At the r2SCAN+rVV10 level, polar orthorhombic (Pca21) ZrO2 with Gd on 12.5% of the cation sites and compensating vacancies on 3.12% of the O sites (polar-phase (001) in-plane lattice, ε∥ = 0%, this phase in its lowest-energy epitaxial orientation, single quasirandom Zr28Gd4O62 supercell) shows an ECN(Gd) of 6.9, a mean bond distance of Gd to its bonded neighbours of 2.331 Å, an ECN(Zr) of 6.5, a mean bond distance of Zr to its bonded neighbours of 2.137 Å, an ECN(O) of 3.3 and a mean bond distance of O to its bonded neighbours of 2.150 Å. At the r2SCAN+rVV10 level, tetragonal (P42/nmc) Hf0.5Zr0.5O2 with La on 6.25% of the cation sites, Gd on 6.25% of the cation sites and compensating vacancies on 3.12% of the O sites (stress-free, one quasi-random Hf14Zr14La2Gd2O62 cell) shows an ECN(Gd) of 7.4, a mean bond distance of Gd to its bonded neighbours of 2.354 Å, an ECN(O) of 3.4 and a mean bond distance of O to its bonded neighbours of 2.166 Å.